First-principles data

| formula | space group | theory | remark | formation energy [eV per atom] | measured |
|---|---|---|---|---|---|
| beta-Cr2N | P-31m | MACE-MPA-0 (machine-learned potential) | - | -0.42 | formation enthalpy -27.3 kcal/mol (298 K) |
| ZrRu2Ge2 | I4/mmm | r2SCAN | - | -0.49 | - |
| Cm3CdO4 | Pm-3m | r2SCAN | not the ground state | -2.40 | - |
| Sc3Pd2Al3Si | P-62m | WC | doubtful: it includes the strain energy of another functional's geometry | -0.77 | - |
| Sc3Zn4Al2 | C2/m | LDA | doubtful: it includes the strain energy of another functional's geometry | -0.42 | - |
| RbSrCl3 | P4/mbm | PET-OMat-S+D3(BJ) (machine-learned potential) | - | -2.56 | - |
| CaInGe | P63/mmc | HSE06 | - | -0.44 | - |
| Na3AsS4 | Pmn21 | PET-MAD-S 1.6 (machine-learned potential) | - | -0.90 | - |
| SrTiIr | P4/nmm | r2SCAN | - | -0.60 | - |
| TaW2Mo2Si10 | I4/mmm | revTPSS | - | -0.58 | - |
| La4GeP2 | Cmcm | PBEsol | - | -1.15 | - |
| NbCoGe | P63mc | r2SCAN-L | doubtful: it includes the strain energy of another functional's geometry | -0.40 | - |
| Pd5Te2 | C2/m | r2SCAN | - | -0.28 | - |
| Hf3Ti3GeSi2 | P-62m | PBEsol | - | -0.78 | - |
| Ti2V6C4As3P | Cm | r2SCAN | - | -0.80 | - |
| SrAu2Ge2 | P4/nmm | PBEsol | - | -0.54 | - |